Simulation summary

1. Cu (copper) (Fm$\bar{3}$m), compressed along the [110] axis, cell otherwise free to relax: DFT (r2SCAN) (remark: past the first instability in r2SCAN) length of the most stretched Cu–Cu bond at 8% compressive strain 2.549 angstrom, length of the most stretched Cu–Cu bond at 10% compressive strain 2.556 angstrom, length of the most stretched Cu–Cu bond at 12% compressive strain 2.561 angstrom, length of the most stretched Cu–Cu bond at 14% compressive strain 2.566 angstrom, length of the most stretched Cu–Cu bond at 16% compressive strain 2.570 angstrom, length of the most stretched Cu–Cu bond at 18% compressive strain 2.579 angstrom